We ran an independent-particle absorption spectrum (r2SCAN+rVV10, shifted to HSE06's gap) on AgCoS2 [R-3m] (gap: HSE06, wavelength: 2000, thickness: 500) (remark: on HSE06's gap) and found that its optical absorption coefficient α at 2000 nm is 0.00 per μm and its maximum theoretical power conversion efficiency (PCE) of a solar absorber layer 500 nm thick is 5.4 %.